Simulation summary

Compound & Space group & System & Method & Remark & Result \\
\hline
reaction Rh(CH3CH(CH2)CH3)F2* → Rh(CH3CH(CH2)CH3)F* + F* on Al/Rh-terminated RhAl(110) & - & - & rev-vdW-DF2 & further bonds break past the saddle & Rh-F distance in the transition state (breaking bond) 2.50 Å; magnitude of the transition state's imaginary frequency (rigid slab) 104 cm-1; net Bader charge on the adsorbate in the transition state -1.60 e; zero-point correction to the forward barrier -0.04 eV \\
α-cristobalite SiO2(101) with 4.9 single silanols per nm² & - & reaction OH* + aniline → NHPh* + H2O, 1.63 nm² cell, gas at 10 Pa & transition-state theory on rev-vdW-DF2//r2SCAN+rVV10 & this method missed its lab check on sticking probabilities & Arrhenius activation energy of the reaction from the adsorbed state (250 °C) 1.56 eV; log10 of the rate constant of the reaction from the adsorbed state in s⁻¹ (250 °C) -3.3; log10 of the reverse rate constant in s⁻¹ (250 °C) 5.0; log10 of the reaction probability per collision (250 °C) -14.3 \\
SiO2 on Si(001) & - & Si dangling bond (backed by three Si, a model of the Pb1 centre) near the interface, 0.6 Å into the Si from interface 2, total charge 0, reaction: Si-H + H2O → Si-OH + H2 & HSE06 & one path at one site in one model; not checked against measurements & energy of the initial state relative to the neutral passivated site alone and H2O in the gas 0.19 eV; energy of the transition state relative to the neutral passivated site alone and H2O in the gas 1.68 eV \\
AlN & P63mc & wurtzite structure, in shear on (0001) along [2-1-10], other stresses relaxed & r2SCAN & not checked against measurements & engineering shear strain at the peak stress 26.1 % \\
acid dissociation [Zr(H$_{3}$SiO$_{4}$)(OH)$_{3}$(H$_{2}$O)$_{2}$] ⇌ [Zr(H$_{3}$SiO$_{4}$)(OH)$_{4}$(H$_{2}$O)]⁻ + H⁺ in water & - & ligand, in any protonation state: silicate & ωB97M-V/SMD//B3LYP-D4 with no outer waters and a literature proton hydration energy & this method missed its lab check; the method's mean absolute error on like measurements is 4.1 log units & pKa at 25 °C 7.5; standard Gibbs energy of reaction at 25 °C 43.1 kJ/mol \\
Ga vacancy near the interface of Al2O3 on GaN(0001) & - & 4.2 Å inside GaN from its N-polar (000$\bar{1}$) interface with Al$_{2}$O$_{3}$ (interface 2), bonded to 4 N & HSE06 & one site in one model & net spin moment (charge state -2) 1 μB; shortest distance across the vacancy, N-N (charge state -2) 3.49 Å; largest Hirshfeld spin of one atom, on N (charge state -2) 0.74 μB \\
gas-phase dissociative electron attachment e⁻ + InMe2(CH2Ph) → InMe2⁻ + CH2Ph & - & - & ωB97M-V//ωB97X-D3(BJ) & not checked against measurements & thermochemical threshold energy at 0 K 1.04 eV \\
inward hydrogen diffusion at WSi$_{2}$(112) (tetragonal phase, Si-terminated) & - & the most weakly bound atom of an adsorbed layer of 9.7 H atoms/nm² (8 per cell), with the others left on the surface, from its most stable site on the surface to that up to 2.15 Å deep, no tunneling & BEEF-vdW + harmonic transition-state theory on rescaled rev-vdW-DF2 geometries and vibrations & not checked against measurements & log10 of the rate constant in s⁻¹ (200 °C) -5.2; log10 of the rate constant in s⁻¹ (300 °C) -2.0; log10 of the rate constant in s⁻¹ (400 °C) 0.2 \\
zincblende BP & F$\bar{4}$3m, no. 216 & Zr on the B site, charge state +1, Zr relaxed off-center & r2SCAN & - & distance from Zr to P (the 3 nearest P among the neighbors of Zr and of its starting site) 2.33 Å; stretching force constant between Zr and P (the 3 nearest P among the neighbors of Zr and of its starting site) 17.3 eV/Å²; distance from Zr to B (the 3 nearest B among the neighbors of Zr and of its starting site) 2.60 Å; stretching force constant between Zr and B (the 3 nearest B among the neighbors of Zr and of its starting site) 2.6 eV/Å²; distance from Zr to P (the 4th nearest P among the neighbors of Zr and of its starting site) 2.73 Å; stretching force constant between Zr and P (the 4th nearest P among the neighbors of Zr and of its starting site) 4.7 eV/Å² \\
OH-terminated a-InGaZnO$_{4}$ (rearranged) after substitution of Cl for 6.9 OH per nm² & - & removal of one surface atom as InCl3(g), surface unit cell of 1.16 nm² & HSE06//r2SCAN+rVV10 & not checked against measurements; a rebuilt layer, which a real surface needn't reach; an upper bound; one patch of a glass that a learned potential made & removal energy (at the easiest site found, with any ligands taken from the surface) 2.60 eV \\
reactant-side complex (gas-phase ligand exchange, RuCl2(CO)3 + AlH3 → RuHCl(CO)3 + AlH2Cl) & - & calculated as a singlet & PW6B95-D3(BJ)//ωB97X-D3(BJ) & not checked against measurements & enthalpy at 298 K relative to the separated reactants -69.4 kJ/mol \\
a-InZnO (In:Zn = 1:1) & - & In atom (bonded to 6 O; 2.34 Å from the defect) at interstitial H (charge +1; as a hydroxyl; nearest metals In at 2.3 Å, Zn at 2.5 Å, In at 2.6 Å, In at 2.6 Å and In at 2.9 Å) & r2SCAN & such values missed their lab check, which had only other elements; a learned potential made the glass & quadrupole coupling C_Q of ¹¹⁵In -105 MHz; field-gradient asymmetry η 0.08 \\